Computed values

r²SCAN+U shifted to the HSE06 gap run on MgFeTi4O10 [Amm2] finished: theoretical onset–gap separation (E_onset − E_gap) = 0.05 eV, direct absorption edge (α = 10 μm⁻¹) = 4.03 eV, direct optical absorption coefficient α at λ = 589 nm = 1.3 per μm, ideal PCE at 0.5 μm absorber thickness (direct transitions only) = 18.3 %